crystal of silicon grown at 950 °C with gallium impurities at a density of 10^18.8 cm⁻³ by HSE (25% exact exchange in Si, 33% in Ge) defect energies in mass action → log₁₀ of the hole density in cm⁻³ 18.59
SiGe alloy (Ge fraction: 40%, dopant: Ga, doping level: 10^17.1/cm³, growth temperature: 475 °C) by VASP (PBEsol with hybrid band edges) → log₁₀ of the hole density in cm⁻³ 17.07, dopant chemical potential relative to saturation -0.514 eV
GaAs doped to 10^19.12 cm⁻³ with beryllium and grown at 1000 °C with the anion chemical potential a fraction 0.3 of the way from the anion-poor to the anion-rich limit by VASP (PBEsol with hybrid band edges) → log₁₀ of the hole density in cm⁻³ 19.12, log10(compensating charge concentration [cm^-3]) 15.37, log10 of the solid solubility limit in atoms/cm³ 20.08, dopant chemical potential relative to saturation -0.486 eV
Al-doped 4H-SiC (10^20.7 cm⁻³) grown at 1200 °C with an anion share of 1 by VASP (PBEsol with hybrid band edges) → log₁₀ of the hole density in cm⁻³ 16.50, log10(compensating charge concentration [cm^-3]) 20.23, dopant chemical potential relative to saturation 0.899 eV
CdTe doped to 10^17.4 cm⁻³ with phosphorus and grown at 420 °C with the anion chemical potential a fraction 0.2 of the way from the anion-poor to the anion-rich limit by VASP (PBEsol with hybrid band edges) → log₁₀ of the hole density in cm⁻³ 16.71, E_A − E_V 0.0498 eV, dopant chemical potential relative to saturation 0.215 eV
solid solution of 50 mol% GaP in GaAs, Mg-doped at a level of 10^18.1 cm⁻³, grown under hydrogen (10^−2 bar, 1000 °C, anion share 0.8) and thermally annealed at 500 °C by our DFT code (r2SCAN) → log₁₀ of the hole density in cm⁻³ 18.02, E_A − E_V 0.0300 eV, dopant chemical potential relative to saturation -0.683 eV
SnSe doped to 10^19.4 cm⁻³ with potassium and grown at 400 °C with the anion chemical potential a fraction 1 of the way from the anion-poor to the anion-rich limit by VASP (PBEsol with hybrid band edges) → log₁₀ of the hole density in cm⁻³ 19.40, log10(compensating charge concentration [cm^-3]) 14.43, dopant chemical potential relative to saturation 0.123 eV
ZnTe doped to 10^19.4 cm⁻³ with lithium and grown at 800 °C with the anion chemical potential a fraction 1 of the way from the anion-poor to the anion-rich limit by HSE (33% exact exchange) defect energies in mass action → log₁₀ of the hole density in cm⁻³ 19.21, log10(compensating charge concentration [cm^-3]) 18.32
GaAs–AlAs alloy (25% AlAs) doped with Cd to 10^16.1 cm⁻³ and grown at 400 °C at anion share 0.5 by VASP (PBEsol with hybrid band edges) → log₁₀ of the hole density in cm⁻³ 16.09, dopant chemical potential relative to saturation -0.0801 eV
GaAs doped to 10^20.7 cm⁻³ with zinc and grown at 1000 °C with the anion chemical potential a fraction 0.8 of the way from the anion-poor to the anion-rich limit by VASP (PBEsol with hybrid band edges) → log₁₀ of the hole density in cm⁻³ 20.37, log10(compensating charge concentration [cm^-3]) 20.14, log10 of the solid solubility limit in atoms/cm³ 20.49, dopant chemical potential relative to saturation 0.0563 eV
lithium-doped SnS with a dopant concentration of 10^18.32 cm⁻³, annealed at 250 °C after growth at 350 °C, an anion share of 1 and a hydrogen partial pressure of 10^−2 bar by HSE (33% exact exchange) defect energies in mass action (remark: hydrogen from H2 or its compound with the anion, whichever gives it the lower chemical potential) → log₁₀ of the hole density in cm⁻³ 18.54, log10 of the solid solubility limit in atoms/cm³ 19.50, dopant chemical potential relative to saturation -0.277 eV
WSe2 doped to 10^20.65 cm⁻³ with tantalum and grown at 1100 °C with the anion chemical potential a fraction 0.5 of the way from the anion-poor to the anion-rich limit by HSE06 defect energies with mass action → log₁₀ of the hole density in cm⁻³ 20.65, log10 of the solid solubility limit in atoms/cm³ 20.99, dopant chemical potential relative to saturation -0.232 eV
hexagonal 4H-SiC grown at T = 1400 °C (anion share 1) and doped to 10^17.6 cm⁻³ with aluminum and to 10^19.8 cm⁻³ with germanium by HSE06 defect energies in mass action → log₁₀ of the hole density in cm⁻³ 16.78, dopant chemical potential relative to saturation -0.106 eV
beryllium-doped GaP with a dopant concentration of 10^17.05 cm⁻³, annealed at 500 °C after growth at 700 °C, an anion share of 0.2 and a hydrogen partial pressure of 10^−2 bar by VASP (PBEsol with hybrid band edges) → log₁₀ of the hole density in cm⁻³ 17.03, log10(compensating charge concentration [cm^-3]) 12.04, dopant chemical potential relative to saturation -0.646 eV
GaAs doped to 10^19.4 cm⁻³ with zinc and grown at 1000 °C with the anion chemical potential a fraction 0.5 of the way from the anion-poor to the anion-rich limit by HSE (33% exact exchange) defect energies in mass action → log₁₀ of the hole density in cm⁻³ 19.40
cubic BN, doped with 10^18 cm⁻³ Ge, grown at 900 °C with anion share 0 by VASP (PBEsol with hybrid band edges) (remark: an upper limit) → log₁₀ of the hole density in cm⁻³ 0.0000, log10 of the solid solubility limit in atoms/cm³ 10.00
SnO, doped with 10^17 cm⁻³ Tl, grown at 400 °C with anion share 1 by our DFT code (r2SCAN) → log₁₀ of the hole density in cm⁻³ 19.35, E_A − E_V 0.0606 eV, log10 of the solid solubility limit in atoms/cm³ 19.65, dopant chemical potential relative to saturation -0.416 eV
solid solution of 25 mol% ZnS in ZnSe, Li-doped at a level of 10^15.3 cm⁻³, grown under hydrogen (10^−1 bar, 1000 °C, anion share 0.83) and thermally annealed at 500 °C by HSE (33% exact exchange) defect energies in mass action (remark: hydrogen from H2 or its compound with the anion, whichever gives it the lower chemical potential) → log₁₀ of the hole density in cm⁻³ 15.83, log10(compensating charge concentration [cm^-3]) 12.35
GaSb, doped with 10^18.15 cm⁻³ Mg, grown at 700 °C with anion share 0.45 by VASP (PBEsol with hybrid band edges) → log₁₀ of the hole density in cm⁻³ 18.65, log10(compensating charge concentration [cm^-3]) 15.53, dopant chemical potential relative to saturation -0.377 eV
GaSb doped to 10^20.62 cm⁻³ with zinc and grown at 700 °C with the anion chemical potential a fraction 0.8 of the way from the anion-poor to the anion-rich limit by VASP (PBEsol with hybrid band edges) → log₁₀ of the hole density in cm⁻³ 20.58
cubic phase of BN grown with anion share 0 at 900 °C and containing beryllium impurities at 10^18.8 per cm³ by VASP (PBEsol with hybrid band edges) (remark: an upper limit) → log₁₀ of the hole density in cm⁻³ 0.0000
CuI, doped with 10^15 cm⁻³ Li, grown at 280 °C with anion share 1 by VASP (PBEsol with hybrid band edges) → log₁₀ of the hole density in cm⁻³ 19.28, log10(compensating charge concentration [cm^-3]) 17.17, log10 of the solid solubility limit in atoms/cm³ 21.33, dopant chemical potential relative to saturation -0.695 eV
GaSb doped to 10^18.1 cm⁻³ with beryllium and grown at 520 °C with the anion chemical potential a fraction 0.5 of the way from the anion-poor to the anion-rich limit by our DFT code (r2SCAN) → log₁₀ of the hole density in cm⁻³ 18.27, E_A − E_V 0.00997 eV, dopant chemical potential relative to saturation -0.615 eV
AlAs–GaAs alloy (45% GaAs) doped with Be to 10^20 cm⁻³ and grown at 800 °C at anion share 0.5 by VASP (PBEsol) → log₁₀ of the hole density in cm⁻³ 20.00, log10 of the solid solubility limit in atoms/cm³ 20.22, dopant chemical potential relative to saturation -0.104 eV